{"formula": "intermetallic Pt6AgSn", "sg": "#123", "case": "Li-on-Ag substitution (LiAg), 1 in 4", "xc": "PET-MAD-S 1.6 (machine-learned potential)", "substitution energy [eV]": -1.52}